| Compound | Space group | Method | Total magnetic moment per atom [μB per atom] |
|---|---|---|---|
| SrYScTe$_{4}$ | P2/m, no. 10 | r²SCAN | 0.00 |